Simulation summary

crystal & space group & theory & isotropic Eliashberg T$_c$ [K] \\
\hline
LaAgBi2 & P4/nmm & isotropic Eliashberg theory in PBEsol & 0.0 \\
tetragonal CNTi$_2$ & I4$_1$/amd, no. 141 & isotropic Eliashberg theory in PBEsol & 0.7 \\
hexagonal BNb$_3$Re$_3$Si$_2$ & P$\bar{6}$2m, no. 189 & isotropic Eliashberg theory in PBEsol & 5.5 \\
cubic PdRhScZr & F$\bar{4}$3m, no. 216 & isotropic Eliashberg theory in PBEsol & 3.9 \\
cubic Ca$_2$Pt & Fm$\bar{3}$m, no. 225 & isotropic Eliashberg theory in PBEsol & 0.0 \\
C15 Laves phase BaPd$_2$ & - & isotropic Eliashberg theory in PBEsol & 0.0 \\
tetragonal AgBr$_6$Cs$_2$Hg & I4/mmm, no. 139 & isotropic Eliashberg theory in r2SCAN & 0.7 \\
hexagonal La$_3$NiPt$_4$ & P$\bar{6}$, no. 174 & isotropic Eliashberg theory in PBEsol & 0.0 \\
trigonal In$_7$K$_2$ & P$\bar{3}$m1, no. 164 & isotropic Eliashberg theory in PBEsol & 2.6 \\
tetragonal ordered Ba$_{0.5}$Sr$_{0.5}$SnP & P4mm, no. 99 & isotropic Eliashberg theory in PBEsol & 1.0 \\
D019 InTi$_3$ & - & isotropic Eliashberg theory in r2SCAN & 0.0 \\
L12 AuPd$_3$ & - & isotropic Eliashberg theory in PBEsol & 0.0 \\
rhombohedral AgGa & R$\bar{3}$m, no. 166 & isotropic Eliashberg theory in PBEsol & 2.3 \\
full-Heusler AlHfRu$_2$ & - & isotropic Eliashberg theory in PBEsol & 0.4 \\
orthorhombic Hg$_3$Lu & Cmcm, no. 63 & isotropic Eliashberg theory in PBEsol & 0.7 \\
tetragonal AgGe$_2$Li$_2$ & I4$_1$/amd, no. 141 & isotropic Eliashberg theory in PBEsol & 0.0 \\